Simulation summary

## CW2 in P-31m, No. 162, interstitial antimony diffusion
r2SCAN results
remark: not checked against measurements; a lower, disordered structure isn't counted
migration barrier (within the (001) plane): 0.83 eV
upper bound on the migration barrier (in all three dimensions): 2.95 eV
solution energy at the highest saddle (against bulk Sb): 9.37 eV

## a-InZnO (In:Zn = 1:2), Zn atom (bonded to 4 O; 3.46 Å from the defect) at interstitial H (charge +1; as a hydroxyl; nearest metals Zn at 2.5 Å, In at 2.6 Å, Zn at 2.6 Å, Zn at 2.6 Å and In at 3.0 Å)
LAK on r²SCAN geometries results
remark: such values missed their lab check; a learned potential made the glass; includes a lasting rearrangement of the glass
quadrupole coupling C_Q of ⁶⁷Zn: -21.1 MHz

## N2OSi2, recoiling N atom, single 17.2 eV recoil event, 200-atom sinoite supercell with a > b > c at 0 K, struck atom 3-fold coordinated by Si, momentum along [-0.36 -1 0.1], at 69° to the direction of a bonded atom, initial line of flight passing 0.2 Å from the O atom 4.1 Å ahead
r²SCAN molecular dynamics results
number of vacant N sites left: 1
number of vacant O sites left: 0.00
number of vacant Si sites left: 0.00
number of atoms left out of place (interstitial, shifted or on another element's site): 2
number of atoms that took a like atom's site: 0.00
final distance of the struck atom from its site: 4.0 Å

## a free-standing (111) film of 5 cation layers cut from non-polar orthorhombic (Pbcn) Hf0.5Zr0.5O2, indexed on a 4.9 × 5.7 × 5.2 Å cell, Hf and Zr in alternate planes, with 1 HF taken up on each face per 48 Å² cell
one-shot HSE06 on r²SCAN+rVV10 orbitals and geometries results
remark: not checked against measurements
energy of the crystal that it was cut from relative to the bulk monoclinic (P21/c) phase: 82.2 meV per cation

## (101) surface of α-cristobalite SiO2 with 4.9 Q³ silanols per nm², reaction O-H* + GeCl4 + NH3 → O-GeCl3* + NH3·HCl (first ligand exchange), periodic cell with a 1.63 nm² cross section
HSE06-D3(BJ)//r²SCAN+rVV10 results
computed gap of the thin slab with its surface states (before the step): 7.75 eV
highest occupied level of the slab (before the step, relative to vacuum): -9.19 eV
lowest unoccupied level of the slab (before the step, relative to vacuum): -1.44 eV

## monoclinic HfO2, carbon on the oxygen site paired with lithium in an interstitial position, charge -1, on the O site with 4 Hf at 2.14 to 2.25 Å, atom: C with 1 Li at 2.13 Å, 4 Hf at 2.13 to 2.18 Å and 3 O at 2.67 to 2.73 Å, part of the defect
PBEsol ΔSCF on r²SCAN geometries results
remark: such values missed their lab check
core-level C 1s binding-energy shift (relative to interstitial C at charge +4): -11.26 eV

## a-InGaO (In:Ga = 1:2), O atom (neighbours Ga at 1.87 Å (which has 4 O), Ga at 1.92 Å (4 O), In at 2.13 Å (4 O); 4.08 Å from the defect) at an O vacancy holding one H (charge 0; as H on metal; the missing O was bonded to 4 In; nearest metals In at 2.0 Å, In at 2.3 Å, In at 2.4 Å, Ga at 3.4 Å and Ga at 3.6 Å)
LAK on r²SCAN geometries results
remark: a learned potential made the glass; it may ionize in a larger cell; this form is never the stable one in HSE06
net s spin on the atom (in its PAW sphere): 0.014 electrons
net p spin on the atom (in its PAW sphere): 0.029 electrons

## NiSi2 in Fm-3m, No. 225, C trapped at a vacancy of Si, C adjacent to 4 Si, after one lattice Ni hops into the Si vacancy, counting the cost of creating the vacancy, CH4 as C source with H2 evolved, pure Si as sink for the removed atom
r2SCAN results
remark: not checked against measurements
solution energy (without zero-point energy): 4.37 eV
solution energy (with zero-point energy): 3.82 eV